Formula & Symmetry & System & Theory & Remark & Result \\
\hline
Sc3NiAu2 & P-3m1 & (10-10) surface, 8.0 Å film & PBEsol & - & density of states within about 0.2 eV of the Fermi energy 0.698 states/eV per atom \\
CdZnPdK2Cl8 & Cm & - & PBEsol & doubtful & m_h* (harmonic average over directions) 3.541 mₑ \\
MgAg2In & Fm-3m & Cd substituting for Ag, 1 in 16 & PBEsol & - & ΔE_sub 0.57 eV \\
TlCuS (thallium copper sulfide) & P4/nmm & sulfur-site chlorine, 1 out of 8 & r2SCAN+rVV10 & - & unit cell dimension a 3.905 angstrom; unit cell dimension c 8.143 angstrom; average bond length at the dopant site (4 nearest neighbors) 2.903 angstrom; ΔV_atom/V_atom 1.149 % \\
ZnTeMoO6 & P2_12_12 & two-dimensional crystal, 1 monolayer & rVV10 & - & EA 5.07 eV \\
AgCu2 & C2/m & neutral Cu-on-Ag antisite (12-fold site), 36-atom cell, Ag-rich & HSE06 & doubtful: it includes the strain energy of another functional's geometry & E_form 0.04 eV \\
YScSn & P4/nmm & neutral Sc vacancy, 24-atom cell, from the pure elements & PBEsol & - & E_form 1.86 eV \\
intermetallic ZnCdGa & P4/nmm & - & HSE06 & - & density of states within about 0.4 eV of the Fermi energy 0.290 states/eV per atom \\
MgSnFeF6 & C2 & (100) surface, 5.3 Å film & HSE12s & - & computed bandgap 4.73 eV \\
ordered GaTe0.125Se0.625S0.25 & Pm & - & PBEsol+D3 & - & computed largest spacing between adjacent energy levels near the Fermi level 1.013 eV; computed HOMO-LUMO gap 1.013 eV \\
YScO3 & Pnma & Nb substituting for Y, 25% Nb & PBEsol & doubtful: two programs disagree under PBEsol & largest on-site spin moment 0.973 μB \\
Sr9Al8SnSi18 (strontium aluminum tin silicide) & P1 & intermediate pair configuration & r2SCAN & - & density of states within about 0.4 eV of the Fermi energy 0.186 states/eV per atom \\
Rb2TeO2F4 & I4/m & rubidium-site cesium, 1 out of 8 & r2SCAN & - & unit cell dimension a 5.972 angstrom; unit cell dimension c 9.823 angstrom; average bond length at the dopant site (8 nearest neighbors) 3.121 angstrom; ΔV_atom/V_atom 1.555 % \\
Ir7Si & Fm-3m & - & HSEsol & - & density of states within about 0.4 eV of the Fermi energy 0.521 states/eV per atom \\
intermetallic Fe3Ni2 (100) & Pmna & 8.0 Å thick & HSE06 & doubtful: the cells may be in different spin or electronic states, so their differences needn't come from the stated change & magnetic moment 2.14 μB/atom \\
ThN (thorium nitride) & - & thin (001)-oriented layer, ~13 Å thick & PBEsol & - & work function Φ 1.78 eV \\
intermetallic CoCu6Al & P4/mmm & neutral vacancy on the cobalt sublattice, simulation box of 32 atoms & HISS & doubtful & total magnetic moment per cell 1.875 μB \\
In2CoNiSb2 & R3m & (11-20) surface, 6.5 Å film & HSE06 & doubtful: it includes the strain energy of another functional's geometry & surface energy σ 0.89 J/m^2 \\
intermetallic LaRhNiAl2 (100) & P4/nmm & 6.4 Å thick & BEEF-vdW & doubtful & density of states within about 0.2 eV of the Fermi energy 0.774 states/eV per atom \\
HfWS4 (hafnium tungsten sulfide) & P2_1 & (100) surface plane, 11.3 Å thick & HSE06 & doubtful: the gap is so narrow that the bands may be crossed or inverted & computed bandgap 0.06 eV \\
ZrTaSn2Se8 (zirconium tantalum tin selenide) & P2/m & neutral vacancy on the tin sublattice, simulation box of 36 atoms & rVV10 & doubtful: the cell, or its vacuum, may be too small for this result & density of states within about 0.4 eV of the Fermi energy 0.367 states/eV per atom \\
Y3ZrIr8 & Cm & Hf substituting for Y (next to 12 Ir, 1 Y and 3 Zr), 1 in 9 & vdW-DF-C09 & - & density of states within about 0.4 eV of the Fermi energy 0.739 states/eV per atom \\
ordered In0.6Ga0.4N & I-4m2 & gallium-site aluminum, 1 out of 10 & mBEEF & - & computed largest spacing between adjacent energy levels near the Fermi level 0.479 eV; computed HOMO-LUMO gap 0.479 eV \\
Hg2GeTe4 & Fmm2 & - & HSE06 & - & unit cell dimension c 11.69 angstrom; crystallographic density D_x 6.627 g/cm^3; avg. NN distance r_NN 2.667 angstrom; average distance between Hg and its 4 nearest neighbours 2.843 angstrom \\